{"compound": "In2GaAsSb2", "space_group": "Pmn21", "system": "neutral Sb-on-As antisite, 24-atom cell, from the pure elements", "method": "DFT-LDA", "remark": "doubtful: it includes the strain energy of another functional's geometry", "ΔEf [eV]": 0.18}
{"compound": "BiKS2", "space_group": "R-3m", "system": "neutral Vac_Bi center, relative to the pure elements, supercell of 28 atoms", "method": "DFT (PBE)", "ΔEf [eV]": 4.69}
{"compound": "face-centered cubic Ru", "system": "neutral B_i center, relative to the pure elements, supercell of 36 atoms", "method": "DFT (PBEsol)", "ΔEf [eV]": -0.21}
{"compound": "rhombohedral TiBaO3", "space_group": "R3m", "system": "neutral Vac_Ti center, biaxially strained by -1.6% in the (0001) plane, supercell of 35 atoms, pure-element chemical potentials", "method": "DFT (PBEsol)", "remark": "doubtful: it includes the strain energy of another functional's geometry", "ΔEf [eV]": 14.14}
{"compound": "TiNi2Al3", "space_group": "P-3m1", "system": "neutral Al-on-Ni antisite, 24-atom cell, from the pure elements", "method": "DFT (PBE)", "ΔEf [eV]": 0.60}
{"compound": "VMoTe4", "space_group": "P-6m2", "system": "neutral Va_Mo center, relative to the pure elements, supercell of 24 atoms", "method": "DFT-LDA", "remark": "doubtful: it includes the strain energy of another functional's geometry", "ΔEf [eV]": 3.00}
{"compound": "TaHfC2", "space_group": "R-3m", "system": "neutral Vac_C center (next to 6 Hf), relative to the pure elements, supercell of 32 atoms", "method": "PET-OMAD-S (machine-learned potential)", "ΔEf [eV]": 1.75}
{"compound": "GaAlN2", "space_group": "Cm", "system": "neutral N vacancy (site 5 of 6), 36-atom cell, from the pure elements", "method": "PBE+D3(BJ)", "remark": "doubtful: it includes the strain energy of another functional's geometry", "ΔEf [eV]": 5.27}
{"compound": "Ge5Si", "space_group": "P3m1", "system": "neutral Si vacancy, 24-atom cell, Ge-rich", "method": "SevenNet-0 (machine-learned potential)", "ΔEf [eV]": 0.99}
{"compound": "CuPt-ordered GaP0.5As0.5", "space_group": "R3m", "system": "neutral Vac_Ga center (next to 1 As and 3 P), relative to the pure elements, supercell of 28 atoms", "method": "DFT (PBE)", "remark": "doubtful: it includes the strain energy of another functional's geometry", "ΔEf [eV]": 3.59}
{"compound": "Si4CGe3", "space_group": "Pm", "system": "neutral Vac_C center (site 1 of 2), relative to the pure elements, supercell of 32 atoms", "method": "PW91", "remark": "doubtful: it includes the strain energy of another functional's geometry", "ΔEf [eV]": -0.21}
{"compound": "GeSi7", "space_group": "R3m", "system": "neutral Li interstitial, under +1% of biaxial strain in the (0001) plane ({111} on the underlying cubic axes), 32-atom cell, from the pure elements", "method": "DFT-LDA", "ΔEf [eV]": 0.01}
{"compound": "TaZrC2", "space_group": "R-3m", "system": "neutral N_i center, relative to the pure elements, supercell of 28 atoms", "method": "DFT (r2SCAN)", "remark": "doubtful: it includes the strain energy of another functional's geometry", "ΔEf [eV]": 3.27}
{"compound": "HfZrTi2O8", "space_group": "P2", "system": "neutral O vacancy (site 1 of 4), 24-atom cell, from the pure elements", "method": "MACE-MPA-0+D3(BJ) (machine-learned potential)", "ΔEf [eV]": 5.65}
{"compound": "TiZrHfN3", "space_group": "Imm2", "system": "neutral Vac_N center (site 1 of 3), relative to the pure elements, supercell of 30 atoms", "method": "DFT (PBEsol)", "ΔEf [eV]": 3.15}
{"compound": "AlGaIn2O6", "space_group": "P-6m2", "system": "neutral Vac_O center (next to 1 Al), relative to the pure elements, supercell of 30 atoms", "method": "PBE+D3(BJ)", "remark": "doubtful: it includes the strain energy of another functional's geometry", "ΔEf [eV]": 4.66}
{"compound": "Al8Cu2PtRu", "space_group": "C222", "system": "neutral Vac_Al center (next to 11 Al, 2 Cu and 2 Pt), relative to the pure elements, supercell of 36 atoms", "method": "DFT (PBEsol)", "ΔEf [eV]": 1.33}
{"compound": "MoCrN2", "space_group": "Pmm2", "system": "neutral Cr_Mo center, relative to the pure elements, supercell of 32 atoms", "method": "PET-OMat-S (machine-learned potential)", "ΔEf [eV]": -0.38}
{"compound": "ZnCuO2", "space_group": "P3m1", "system": "neutral Li_i center, relative to the pure elements, supercell of 36 atoms", "method": "DFT-LDA", "remark": "doubtful: it includes the strain energy of another functional's geometry", "ΔEf [eV]": -1.94}
{"compound": "Ta2NbC3", "space_group": "I4/mmm", "system": "neutral O interstitial, 30-atom cell, from the pure elements", "method": "SevenNet-0 (machine-learned potential)", "ΔEf [eV]": 0.39}
{"compound": "beta-NaS", "system": "neutral Vac_Na center (site 2 of 2), (0001) biaxial strain ε = +1%, 32-atom cell, Na-rich limit", "method": "MACE-MPA-0 (machine-learned potential)", "ΔEf [eV]": 1.84}
{"compound": "WMoSe2Te2", "space_group": "P-6m2", "system": "neutral Te vacancy, 24-atom cell, from the pure elements", "method": "DFT (PBE)", "remark": "doubtful: it includes the strain energy of another functional's geometry", "ΔEf [eV]": 1.98}
{"compound": "SnHf2SiO8", "space_group": "I-4m2", "system": "neutral Sn_Hf center (4-fold site), relative to the pure elements, supercell of 48 atoms", "method": "PET-OMat-S (machine-learned potential)", "ΔEf [eV]": 6.16}
{"compound": "NbYO4", "space_group": "P21", "system": "neutral Y_i center, relative to the pure elements, supercell of 24 atoms", "method": "MACE-MPA-0 (machine-learned potential)", "ΔEf [eV]": 1.23}
{"compound": "alpha-Ge3N4", "system": "neutral Vac_N center (site 2 of 4), Ge-rich limit, 28-atom supercell", "method": "DFT (PBE)", "ΔEf [eV]": 2.52}
{"compound": "Si5C3", "space_group": "P1", "system": "neutral Vac_C center (site 3 of 3), C-rich limit, 32-atom supercell", "method": "DFT (r2SCAN)", "ΔEf [eV]": 0.70}
{"compound": "Nb2PdO3S3", "space_group": "Cm", "system": "neutral O_i center, relative to the pure elements, supercell of 27 atoms", "method": "MACE-MPA-0 (machine-learned potential)", "remark": "doubtful: it includes the strain energy of another functional's geometry", "ΔEf [eV]": -0.89}
{"compound": "SeS2", "space_group": "C2", "system": "neutral Se_i center, Se-rich limit, 24-atom supercell", "method": "r²SCAN+D3(BJ)", "remark": "doubtful: it includes the strain energy of another functional's geometry", "ΔEf [eV]": 1.11}
{"compound": "Cd3Na", "space_group": "Fm-3m", "system": "neutral Vac_Na center, Cd-rich limit, 32-atom supercell", "method": "DFT (PBE)", "ΔEf [eV]": 0.04}
{"compound": "delta-Ni2Al3", "system": "neutral Vac_Ni center, Ni-rich limit, 30-atom supercell", "method": "MACE-MPA-0 (machine-learned potential)", "ΔEf [eV]": 1.90}
{"compound": "ordered GaTe0.25Se0.75", "space_group": "P3m1", "system": "neutral Vac_Ga center (site 4 of 4), relative to the pure elements, supercell of 32 atoms", "method": "DFT-LDA", "remark": "doubtful: it includes the strain energy of another functional's geometry", "ΔEf [eV]": 2.44}
{"compound": "ordered Sn0.125Ge0.875", "space_group": "I-42m", "system": "neutral Vac_Sn center, Sn-rich limit, 32-atom supercell", "method": "revPBE", "remark": "doubtful: it includes the strain energy of another functional's geometry", "ΔEf [eV]": 1.85}